Computed values

Compound & System & Method & Remark & Result \\
\hline
otherwise H-passivated (110) surface of Si & band of the bend of SiH bonded to three Si (the lower in wavenumber of 2 such; one mode per cell) at the reacting site after the step Si2H5* → SiH* + SiH4(g) (at two bonded surface atoms (Si-Si2H5 and Si-H)), cell area 1.3 nm² & r²SCAN+rVV10 & the product may have lower forms & harmonic vibrational wavenumber ν̃ 603 1/cm; harmonic frequency with H replaced by D 455 1/cm \\
a-SiO2 surface at a coverage of 4.1 OH/nm² & band of the antisymmetric Si-H stretch of SiH3 bonded to O (one mode per cell) at the reacting site before the step O-H* + O-SiH3* → (O)2SiH2* + H2 (earlier: SiH3(NiPr2) binds at O-H and loses NiPr2 as HNiPr2), cell area 1.5 nm² & PBEsol & such values missed their lab check in r2SCAN+rVV10; one small patch, and a learned potential made the glass & harmonic vibrational wavenumber ν̃ 2191 1/cm \\
ferroelectric orthorhombic hafnium dioxide & hydrogen–nitrogen complex (H_i–N_O), charge -2, at a 4-fold site of O, C1 symmetry, local vibrational mode: the 2nd highest of 3 & PBEsol at r²SCAN's lattice & - & ω_harm 1253 1/cm \\